{"formula": "C3Se2Cl4", "sg": "P21/m, #11", "case": "neutral vacancy on the Cl sublattice (V_Cl) (site 3 of 3), calculated in a cell of 36 atoms", "xc": "HSE06+D3(BJ)", "calculated widest gap near the Fermi level [eV]": 2.110, "calculated gap between filled and empty levels [eV]": 2.110, "net spin moment of the cell [μB]": 1, "largest spin moment on one atom [μB]": 0.376}
{"formula": "Mg2Pb2SnS5", "sg": "C2/m", "xc": "HSE06", "calculated widest gap near the Fermi level [eV]": 0.421, "calculated gap between filled and empty levels [eV]": 0.421}
{"formula": "Bi6WO12", "sg": "R-3, #148", "case": "S-on-O substitution (S_O) (next to 1 W), 1 out of 24", "xc": "GGA-PBEsol", "calculated widest gap near the Fermi level [eV]": 2.038, "calculated gap between filled and empty levels [eV]": 2.038}
{"formula": "Mg3Zn3S4Se2", "sg": "P3m1", "case": "P substituting for S (site 3 of 4), 6.25% P", "xc": "TASK", "remark": "doubtful: the moment doesn't fit the electron count, so bands are partly filled on this k-mesh", "calculated widest gap near the Fermi level [eV]": 3.409, "calculated gap between filled and empty levels [eV]": 0.000}